r²SCAN+rVV10 run on BCl3 adsorbed on fluorinated monoclinic ZrO2(-111), with 18.0 F per nm², coverage 0.75 per nm², intact (remark: the surface is metastable, as it has a lower form; a bond of the surface opens) finished: closest bonding distance of adsorbate Cl to surface Zr = 2.67 Å, closest bonding distance of adsorbate B to surface F = 1.40 Å, largest change in B–Cl bond distance upon adsorption = 0.213 Å